DFT results

When the reaction Co(CO)3(NO) → Co(CO)2(NO)* + CO* at a full inhibitor layer of (dimethylamino)trimethylsilane (bound by SiMe3(NMe2) → SiC5H14N* + ½ H2; 1.9 per nm²), less one molecule per cell, on bare ruthenium(0001) (1.57 nm² cell, gas at 10 Pa) is calculated with transition-state theory on optB88-vdW//r²SCAN+rVV10 (remark: not checked against measurements; an unconfirmed saddle; with estimated vibrations), the log10 of the net rate per site in s⁻¹ at 150 °C, for this reaction in the absence of competing ones is 4.1, the log10 of the net rate per site in s⁻¹ at 250 °C, for this reaction in the absence of competing ones is 3.8 and the log10 of the net rate per site in s⁻¹ at 350 °C, for this reaction in the absence of competing ones is 3.4.